OFR2 run on Al2 Fe5 Ga1 in P4/mmm finished: density of states N(E) averaged over approximately E_F ± 0.4 eV = 1.022 states/eV per atom, degree of spin polarisation around E_F = -36.04 %, largest local spin magnetic moment μ_spin = 2.302 μ_B
BEEF-vdW run on Cu11 Ir1 in P-62m finished: density of states N(E) averaged over approximately E_F ± 0.4 eV = 0.425 states/eV per atom
rev-vdW-DF2 run on ordered Nb0.5Ta1.5C in C2/m finished: density of states N(E) averaged over approximately E_F ± 0.4 eV = 0.314 states/eV per atom
OFR2 run on Au2ZnGa3 in P42/mcm finished: density of states N(E) averaged over approximately E_F ± 0.4 eV = 0.352 states/eV per atom
SOGGA run on Al5 As3 B3 Bi5 in R3m finished: density of states N(E) averaged over approximately E_F ± 0.4 eV = 0.142 states/eV per atom
PBEsol run on Co7 Fe1 Sn1 Ta3 in R3m finished: density of states N(E) averaged over approximately E_F ± 0.4 eV = 1.257 states/eV per atom, degree of spin polarisation around E_F = -22.23 %, largest local spin magnetic moment μ_spin = 1.604 μ_B
r²SCAN+rVV10 run on Se3 Sn1 Te5 Ti3 in P3m1, using the Ti3VSe3Te5 cell parameters finished: density of states N(E) averaged over approximately E_F ± 0.4 eV = 0.499 states/eV per atom
optB88-vdW run on C4 Mo1 Si2 Ta1 in P3m1, P3m1 ordering, 20% unlike pairs finished: density of states N(E) averaged over approximately E_F ± 0.4 eV = 0.397 states/eV per atom